formula	system	theory	remark	result
amorphous In-Ga-Zn oxide (In:Ga:Zn = 3:2:1)	Ga atom (bonded to 5 O; to 4 O without the defect; 2.33 Å from the defect) at interstitial H (charge -1; as a hydroxyl; nearest metals Ga at 2.3 Å, Ga at 2.5 Å, In at 2.6 Å, In at 3.1 Å and In at 3.2 Å)	HSE06 on r²SCAN geometries	such values missed their lab check; a learned potential made the glass; metals trap two of the electrons, and in HSE06 such forms are almost never as stable as charge +1; includes a lasting rearrangement of the glass	⁷¹Ga quadrupole coupling C_Q (eQV_zz/h) -11.4 MHz
the gas-phase oxidative addition Rh(hfac)(CO)2 + SiH2Cl2 → Rh(SiH2Cl)(hfac)Cl(CO)2	hfac: hexafluoroacetylacetonate	transition-state theory with Eckart tunneling on ωB97M-V//ωB97X-D3(BJ)	this method missed its lab check on rates; may be far slower at low pressure	common logarithm of the high-pressure limiting rate coefficient in cm³ molecule⁻¹ s⁻¹ at 100 °C -28.5; common logarithm of the high-pressure limiting rate coefficient in cm³ molecule⁻¹ s⁻¹ at 200 °C -25.7; common logarithm of the high-pressure limiting rate coefficient in cm³ molecule⁻¹ s⁻¹ at 300 °C -23.9; common logarithm of the high-pressure limiting rate coefficient in cm³ molecule⁻¹ s⁻¹ at 400 °C -22.6